Calculated properties

Q: What does HSE06 give for HfPdSi (space group Pnma)?
A: The computed occupied-unoccupied gap is 0.000 eV.

Task: estimate the HSE06 result for a neutral Pb vacancy (site 2 of 2) in Pb4CdS5 (space group Immm) (30-atom cell, from the pure elements) (remark: doubtful: it includes the strain energy of another functional's geometry).
Answer: formation energy 2.70 eV

Q: What does r2SCAN give for MgSc5Se6 (space group C2/m)?
A: The closest atom–atom distance is 2.672 Å.

Task: estimate the HSE06 result for Ba2Au4ZnGa3 (space group C222).
Answer: density of states within about 0.4 eV of the Fermi energy 0.453 states/eV per atom

Q: What does r2SCAN give for Co4P4TeSe3 (space group Pc)?
A: The S-wave velocity of the polycrystalline material is 4.029 km/s and the θ_D from elastic constants is 532.4 K.

Q: What does vdW-DF3-opt1 give for a (010)-oriented film of AgInTiS3 (about 8 Å thick (on the ordered crystal's own axes), with Li for the outermost In) (remark: doubtful: the gap is so narrow that the bands may be crossed or inverted)?
A: The computed minimum direct band gap is 0.078 eV.

Q: What does PBEsol give for O replacing N in U2N2Te (space group I4/mmm) (1 in 10)?
A: The density of states within about 0.4 eV of the Fermi energy is 1.652 states/eV per atom, the spin polarisation in the vicinity of the Fermi level is 88.32 %, the total spin magnetic moment of the cell is 20.97 μ_B and the max. atomic spin moment m_s is 1.563 μ_B.

Q: What does r2SCAN give for La5NO2Se2S2 (space group C2/m)?
A: The electron effective mass is 1.32 mₑ.

Task: estimate the r²SCAN+rVV10 result for a neutral Zn vacancy defect (site 3 of 3) in Sr4Zn3Si (space group Pmm2) (32-atom cell, from the pure elements) (remark: doubtful: it includes the strain energy of another functional's geometry).
Answer: formation energy 0.76 eV

Q: What does MACE-MPA-0 (machine-learned potential) give for Cl replacing Se in Ga2SeTe2 (space group Cc) (1 in 6)?
A: The substitution energy is -0.88 eV.

Q: What does mBEEF give for Ca substituting for Mg (site 3 of 3) in Mg9In4 (space group I4/m) (1 in 27) (remark: doubtful: it includes the strain energy of another functional's geometry)?
A: The substitution energy is -0.15 eV.

Q: What does HSE06 give for Hf substituting for Zr (site 2 of 2) in Y4Zr3O12 (space group P-1) (1 in 6)?
A: The a-axis length is 6.295 Å, the lattice parameter b is 6.351 Å, the lattice parameter c is 6.547 Å, the mean dopant-site bond length (CN = 6) is 2.106 Å and the relative change in mean atomic volume is -0.060 %.

Q: What does HSE06 give for CsBrF2 (space group P63/mmc)?
A: The a-axis length is 4.902 Å, the lattice parameter c is 12.38 Å, the D_calc is 3.233 g/cm³, the average distance from each atom to its closest neighbor is 2.232 Å and the ⟨d_NN⟩ for F is 1.959 Å.

Q: What does r2SCAN give for Nb replacing Zr (14-fold site) in Zr3MoRh2 (space group P4/mmm) (1 in 12)?
A: The a-axis length is 3.312 Å, the lattice parameter c is 9.736 Å, the mean dopant-site bond length (CN = 14) is 3.031 Å and the relative change in mean atomic volume is -0.859 %.

Q: What does BEEF-vdW give for S replacing O (4-fold site) in perovskite YGaO3 (space group Pnma) (1 in 24)?
A: The computed widest DOS gap near the Fermi level E_F is 3.486 eV and the computed occupied-unoccupied gap is 3.486 eV.

Task: estimate the PBEsol result for vanadium replacing Si in ZrNi2Si2 (space group I4/mmm) (1 in 10).
Answer: substitution energy 2.95 eV

Task: estimate the PBEsol result for HfIrAl2 (space group Cmcm) (remark: without LO-TO splitting).
Answer: highest-frequency Γ mode without LO–TO splitting 389 cm^-1

Q: What does PBEsol give for a (100) film of Rb2CdF2Cl2 (about 9 Å thick (on the ordered crystal's own axes))?
A: The ionisation energy is 6.13 eV.

Q: What does r2SCAN give for a neutral Ge interstitial in SrRuGe3 (space group P63/mmc) (30-atom cell) (remark: doubtful: the average over energy may be far from the value at the Fermi level itself, and can even change the other way)?
A: The density of states within about 0.4 eV of the Fermi energy is 0.218 states/eV per atom.

Q: What does r2SCAN give for Ti3Pd3GeSi2 (space group Imm2)?
A: The V/N is 16.9 Å3/atom.

Task: estimate the PBEsol result for ZnSiAsP (space group I212121).
Answer: average bond length from As to its 4 closest atoms 2.388 Å

Q: What does r2SCAN give for ZrTiAs2 (space group R3m)?
A: The V/N is 19.0 Å3/atom.

Task: estimate the LDA result for MgZn3Ag2F10 (space group Cm).
Answer: E_f -2.38 eV per atom

Task: estimate the HSE06 result for Sb substituting for As (site 2 of 3) in InAl5N3As3 (space group Cm) (11.1% Sb).
Answer: computed occupied-unoccupied gap 0.078 eV

Q: What does HSE06 give for Y2CdZnAs2O2 (space group P-4m2)?
A: The hole effective mass m_h* harmonically averaged over directions is 0.361 mₑ.

Task: estimate the r2SCAN result for In6AlSb7 (space group Imm2).
Answer: a-axis length 4.598 Å, lattice parameter b 32.17 Å and lattice parameter c 6.494 Å

Q: What does AM05 give for LuAu3 (space group Pmmn)?
A: The density of states within about 0.4 eV of the Fermi energy is 0.353 states/eV per atom.

Q: What does r2SCAN give for the Fr2Na3I5(010) surface (space group C2/m) (7.4 Å film)?
A: The specific surface energy is 0.19 J m-2.

Q: What does HSE06 give for BaAg2VSe4 (space group I222)?
A: The computed electronic band gap is 0.00 eV.

Q: What does rev-vdW-DF2 give for Hg substituting for Cd in a sheet of CdI2 (1 in 12)?
A: The ionisation energy is 6.48 eV.

Task: estimate the r2SCAN result for a neutral N-on-Cr antisite in NbCrN (space group P4/nmm) (24-atom cell).
Answer: density of states within about 0.4 eV of the Fermi energy 0.425 states/eV per atom

Q: What does HSE06 give for F replacing O (site 5 of 6) in Sr4Hf3TiO12 (space group P-1) (1 in 24) (remark: doubtful)?
A: The total spin magnetic moment of the cell is 0.500 μ_B and the max. atomic spin moment m_s is 0.341 μ_B.